{"compound": "interstitial O near the interface of HfO2 on GaN(0001)", "system": "3.3 Å into the GaN from interface 1, the Ga face, (0001), of GaN against HfO2, bonded to 4 Ga at charge +2, bonded to 2 Ga + 1 N at charge 0", "method": "TASK", "remark": "one site in one model; includes a wider rearrangement of the stack; the defect moves or rebonds away from this site; the same calculation in HSE06 missed its lab check", "effective correlation energy U_eff at charge state +1 [eV]": -0.09}
{"compound": "interstitial C near the interface of SiO2 on 4H-SiC(1-100)", "system": "1.0 Å into the amorphous SiO2 from interface 2, bonded to 1 C + 1 O at charge +2, bonded to 1 C + 1 O + 1 Si at charge -2", "method": "TASK", "remark": "one site in one model; includes a wider rearrangement of the stack; the defect moves or rebonds away from this site; not converged with the cell's size; the same calculation in HSE06 missed its lab check", "effective correlation energy U_eff at charge state +1 [eV]": -0.34, "effective correlation energy U_eff at charge state 0 [eV]": 3.95, "effective correlation energy U_eff at charge state -1 [eV]": 0.04}
{"compound": "H_i near the a-La2O3/a-SiO2 interface", "system": "host a-La2O3, depth from interface 1: 4.0 Å, bonded neighbors: 1 O at q = +2, 2 La at q = -1", "method": "TASK", "remark": "one site in one model; the H stays a proton, with its electrons on the stack's own atoms; a charge may be bound only by the small cell; its depth differs with its charge; the same calculation in HSE06 missed its lab check", "effective correlation energy U_eff at charge state 0 [eV]": -2.38}
{"compound": "Ge vacancy near the relaxed Si0.25Ge0.75(001)/SiO2 interface", "system": "9.0 Å from interface 2 on the Si0.25Ge0.75 side, at a site with 3 Ge and 1 Si nearest neighbours", "method": "r2SCAN", "remark": "one site in one model; a nearby site is lower; a lower state of another sort isn't counted; not converged with the cell's size; the same calculation in HSE06 missed its lab check", "effective correlation energy U_eff at charge state +1 [eV]": 0.34, "effective correlation energy U_eff at charge state 0 [eV]": 0.30, "effective correlation energy U_eff at charge state -1 [eV]": 0.18, "effective correlation energy U_eff at charge state -2 [eV]": 0.47}
{"compound": "interstitial Si near the interface of SiO2 on Si3N4", "system": "6.6 Å into the amorphous Si3N4 from interface 2, bonded to 4 N at charge +4, bonded to 1 H + 2 N + 1 Si at charge -2", "method": "HISS", "remark": "one site in one model; includes a wider rearrangement of the stack; the defect moves or rebonds away from this site; not converged with the cell's size; its depth differs with its charge; the same calculation in HSE06 missed its lab check", "effective correlation energy U_eff at charge state -1 [eV]": -0.52}
{"compound": "O_i near the a-Al2O3/a-InGa3Zn2O8 interface", "system": "on the a-InGa3Zn2O8 side, 0.2 Å from interface 1, bonds: 1 O at charge +2, 2 Ga and 2 Zn at charge -2", "method": "HSE06", "remark": "one site in one model; the defect moves or rebonds away from this site; its depth differs with its charge; this method missed its lab check", "effective correlation energy U_eff at charge state -1 [eV]": -0.31}
{"compound": "O vacancy near the amorphous SiO2/β-Ga2O3(-201) interface", "system": "3.0 Å into β-Ga2O3 from interface 2, site bonded to 4 Ga", "method": "HISS", "remark": "one site in one model; includes a wider rearrangement of the stack; not converged with the cell's size; the same calculation in HSE06 missed its lab check", "effective correlation energy U_eff at charge state +1 [eV]": -1.41}
{"compound": "an Al vacancy near the interface of SiO2 on the polar faces of Al0.25Ga0.75N", "system": "5.8 Å into the Al0.25Ga0.75N from interface 1, the metal face, (0001), of Al0.25Ga0.75N against SiO2, at a site bonded to 4 N", "method": "HSE06", "remark": "one site in one model; the defect moves or rebonds away from this site; not converged with the cell's size; an unsure charge correction; a broken-symmetry spin state; this method missed its lab check", "effective correlation energy U_eff at charge state +2 [eV]": 0.11}
{"compound": "near-interfacial O vacancy in the am-Al2O3/ZnO(11-20) heterostructure", "system": "5.3 Å from interface 1 in a-Al2O3, coordinated by 3 Al", "method": "r2SCAN", "remark": "one site in one model; includes a wider rearrangement of the stack; not converged with the cell's size; a lower structure may be missing; the same calculation in HSE06 missed its lab check", "effective correlation energy U_eff at charge state +1 [eV]": -1.67}
{"compound": "substitutional zinc (Zn_Hf) near the interface in an amorphous HfO2-on-InGaZnO4 stack, both layers amorphous", "system": "0.5 Å from interface 2 in a-HfO2, coordinated by 8 O", "method": "r2SCAN", "remark": "one site in one model; includes a wider rearrangement of the stack; involves a charge at which the stack's own anions bond to each other; not converged with the cell's size; the same calculation in HSE06 missed its lab check", "effective correlation energy U_eff at charge state +1 [eV]": 0.27, "effective correlation energy U_eff at charge state 0 [eV]": 0.13}
{"compound": "Fe on In's site near the interface of amorphous HfO2 on amorphous In3GaZn2O8", "system": "0.7 Å into the amorphous In3GaZn2O8 from interface 2, at a site bonded to 6 O", "method": "HISS", "remark": "one site in one model; includes a wider rearrangement of the stack", "effective correlation energy U_eff at charge state 0 [eV]": 1.74}
{"compound": "nitrogen incorporated in place of oxygen in an amorphous In-Ga-O network (In-to-Ga ratio of 1 to 5)", "system": "Ga–O bond distances of 1.84, 1.85 and 2.14 Å at this oxygen site before the defect is introduced", "method": "r2SCAN", "remark": "a learned potential made the glass; not checked against measurements, and a related check on crystals missed; a single hole may be bound too weakly; one site in one model", "effective two-electron correlation energy (U_eff) [eV]": 0.67}